| Formula | Space group | Case | Functional | Remark | Result | observed |
|---|---|---|---|---|---|---|
| Re<sub>8</sub>Ge | I4/mmm | - | DFT (PBEsol) | - | energy of formation 0.11 eV/atom | - |
| CdTe | P63/mmc | at 4 GPa | r2SCAN meta-GGA | - | lattice constant a 4.797 Å; lattice constant c 6.307 Å; density 6.341 g/cm³; mean distance to the nearest neighbour 2.770 Å; mean distance from the Cd site to its 3 nearest neighbours 2.770 Å | CdTe (phase not stated) at ambient pressure: density 5.87 g/cm³ (4 K) |
| Rb3Cs3Cd6AsP5 | P31m | -1.5% uniaxial strain along [1-100] | r2SCAN meta-GGA | - | energy relative to the unstrained cell 1.806 meV/atom; uniaxial stress, positive in tension -1.132 GPa | - |
| ordered Hf<sub>0.5</sub>Zr<sub>0.5</sub>CuGa | P-6m2 | -0.5% uniaxial strain parallel to [0001] | HSE06 hybrid DFT | - | density of states within about 0.4 eV of the Fermi level 0.513 states/eV per atom; energy relative to the unstrained cell 0.244 meV/atom; uniaxial stress, positive in tension -0.474 GPa | - |
| Fe2Co5Ni | I4/mmm | - | HSE06 hybrid DFT | - | energy of formation -0.17 eV/atom | - |
| diyttrium tricarbide | I-43d | at 4 GPa | revTPSS | - | calculated band gap 0.00 eV | Y2C3 (Pu2C3 type, I-43d) at ambient pressure: band gap 0 eV (a metal, no gap) |
| FeIr<sub>8</sub> | I4/mmm | under biaxial strain of +3% in the (001) plane | r2SCAN meta-GGA | - | net moment 0.22 μB/atom | - |
| ordered VMn<sub>2</sub>Ge<sub>0.5</sub>Si<sub>0.5</sub> | P4/mmm | ordered, space group P4/mmm, 100% unlike pairs | r2SCAN meta-GGA | doubtful | lattice constant a 4.014 Å; lattice constant c 5.680 Å; density 7.662 g/cm³; mean distance to the nearest neighbour 2.451 Å | - |